Ga7AlP3As5 (space group Cm), +1.6% biaxial strain in the (001) plane, other dimensions held by DFT (PBE) → calculated band gap 0.73 eV
trigonal Al3P2As (space group P3m1, #156) by DFT (PBEsol) → calculated band gap 1.26 eV